When WPt5 (P-62m) (at 6 GPa) is calculated with r²SCAN, the average volume per atom is 15.0 A^3/atom.